First-principles data

Within DFT (r2SCAN), Cs2CdSnTeSe3 in Cmm2 is found to have a hole effective mass (harmonic mean over directions) of 0.644 m0 and a relative energy E$_{rel}$ (reference: Cm ordering) of -0.637 meV per atom.

Within DFT (LDA), Mg4 Rb1 Sb3 in P4/mmm is found to have a hole effective mass (harmonic mean over directions) of 0.327 m0.

Within DFT (PBEsol), SrPbO$_{3}$ (strontium plumbate) in R$\bar{3}$c (remark: doubtful) is found to have a hole effective mass (harmonic mean over directions) of 1.230 m0.

Within TPSS, tetragonal lanthanum vanadate (+2% uniaxial strain along [100]) (remark: doubtful) is found to have a hole effective mass (harmonic mean over directions) of 1.548 m0.

Within hybrid DFT (HSE06), Cd1 Cl6 Cs1 In1 in P312 (remark: doubtful) is found to have a hole effective mass (harmonic mean over directions) of 4.558 m0.

CsNa2Cl3 in P-3m1 was studied in DFT (PBEsol), where its hole effective mass (harmonic mean over directions) equals 1.253 m0, its Hill-averaged shear modulus G$_{H}$ equals 10.96 GPa, its VRH Young's modulus equals 27.97 GPa, its elastic constant C$_{11}$ equals 31.25 GPa and its elastic constant C$_{12}$ equals 12.80 GPa.

Within DFT (LDA), monoclinic benzene (C6H6) in P21/c (remark: doubtful) is found to have a hole effective mass (harmonic mean over directions) of 2.139 m0.

Ca2AlBiO6 in I4/m was studied in WC (remark: doubtful), where its hole effective mass (harmonic mean over directions) equals 1.825 m0.

Within r2SCAN+D4, H3 Li1 O2 in C2/m (+1.5% biaxial strain in the (001) plane, other dimensions held) (remark: doubtful) is found to have a hole effective mass (harmonic mean over directions) of 3.601 m0.

C$_{22}$H$_{10}$Cl$_{4}$N$_{2}$ in P$\bar{1}$ was studied in BEEF-vdW (remark: doubtful), where its hole effective mass (harmonic mean over directions) equals 5.907 m0.

NaInAsH in P63mc was studied in DFT (r2SCAN), where its hole effective mass (harmonic mean over directions) equals 0.965 m0, its Hill-averaged shear modulus G$_{H}$ equals 20.78 GPa, its VRH Young's modulus equals 51.01 GPa, its elastic constant C$_{11}$ equals 83.29 GPa and its elastic constant C$_{12}$ equals 26.56 GPa.

YTaO$_{4}$ (yttrium tantalate) in P$\bar{4}$m2 was studied in GLLB-SC, where its hole effective mass (harmonic mean over directions) equals 1.518 m0.

Hg2 Si1 Te4 in I$\bar{4}$2m was studied in DFT (r2SCAN) (remark: doubtful), where its hole effective mass (harmonic mean over directions) equals 0.210 m0.

Hf1 Se6 Zr2 in P$\bar{3}$1c was studied in GLLB-SC, where its hole effective mass (harmonic mean over directions) equals 0.304 m0.

Within DFT (r2SCAN), KLiMoO$_{4}$ (lithium potassium molybdate) in I$\bar{4}$ (remark: doubtful) is found to have a hole effective mass (harmonic mean over directions) of 5.433 m0.

Within r2SCAN+D3(BJ), AsSe in P21/c (+2% uniaxial strain along [010]) is found to have a hole effective mass (harmonic mean over directions) of 0.841 m0.

15R-silicon carbide (-1.6% uniaxial strain along [1-100]) was studied in GFN1-xTB (tight binding), where its hole effective mass (harmonic mean over directions) equals 1.025 m0, its elastic strain energy equals 3.216 meV per atom and its axial stress under uniaxial loading (tensile positive) equals -5.702 GPa. In the lab, unstrained SiC (phase not stated) shows a hole mass of 1 m_e (mean value).

Within hybrid DFT (HSE06), CsCl-type cesium bromide (remark: doubtful) is found to have a hole effective mass (harmonic mean over directions) of 1.329 m0.

cyclodecasulfur (sulfur) was studied in rev-vdW-DF2, where its hole effective mass (harmonic mean over directions) equals 1.898 m0.

Within DFT (PBEsol), Ca2 H1 P1 in P4/nmm is found to have a hole effective mass (harmonic mean over directions) of 0.591 m0, a Hill-averaged shear modulus G$_{H}$ of 39.14 GPa, a VRH Young's modulus of 94.98 GPa, an elastic constant C$_{11}$ of 96.20 GPa and an elastic constant C$_{12}$ of 36.95 GPa.

Ti2Au2AlIn in P-4m2 was studied in DFT (r2SCAN), where its hole effective mass (harmonic mean over directions) equals 1.334 m0, its Hill-averaged shear modulus G$_{H}$ equals 54.47 GPa, its VRH Young's modulus equals 142.6 GPa, its elastic constant C$_{11}$ equals 206.0 GPa and its elastic constant C$_{12}$ equals 69.18 GPa.

Within DFT (r2SCAN), In4 P4 Se1 Zn1 in R3m (+2.4% biaxial strain in the (0001) plane, other dimensions held) is found to have a hole effective mass (harmonic mean over directions) of 0.184 m0, an elastic strain energy of 13.84 meV per atom and a mean biaxial stress (tension positive) of 3.520 GPa.

Cu2AlInO4 in R-3m was studied in hybrid DFT (HSE06) (remark: doubtful: two programs disagree under PBEsol), where its hole effective mass (harmonic mean over directions) equals 3.045 m0.

Cu1 I6 Na1 in P$\bar{1}$ was studied in r2SCAN+SOC, where its hole effective mass (harmonic mean over directions) equals 1.596 m0.

Cs1 K1 Se1 Te1 in P3m1 was studied in WC, where its hole effective mass (harmonic mean over directions) equals 1.874 m0.

Within vdW-DF, Ge1 Hf2 O8 Ti1 in Cmmm is found to have a hole effective mass (harmonic mean over directions) of 1.903 m0.

B2 strontium oxide (at 20 GPa) was studied in DFT (r2SCAN), where its hole effective mass (harmonic mean over directions) equals 0.792 m0.

cyclohexaselenium (selenium) (at 4.5 GPa) was studied in rev-vdW-DF2, where its hole effective mass (harmonic mean over directions) equals 0.190 m0. Experimentally, Se (trigonal, P3121) at ambient pressure has a hole mass of 1.4 m_e (density-of-states).

Within mBEEF, N4 Sn1 Y2 Zn1 in Pm (remark: doubtful) is found to have a hole effective mass (harmonic mean over directions) of 0.245 m0.

Within r2SCAN+D3(BJ), Hf1 Se10 Sn4 in P$\bar{3}$m1 (-1.5% biaxial strain in the (0001) plane) is found to have a hole effective mass (harmonic mean over directions) of 0.304 m0, an elastic strain energy of 5.323 meV per atom and a mean biaxial stress (tension positive) of -2.179 GPa.

Within DFT (r2SCAN), CHP$_{5}$O$_{3}$ in Cc (remark: doubtful) is found to have a hole effective mass (harmonic mean over directions) of 1.393 m0.

Ba2Si3O8 in P21 (-0.75% biaxial strain in the (001) plane) was studied in TASK (remark: doubtful), where its hole effective mass (harmonic mean over directions) equals 6.432 m0.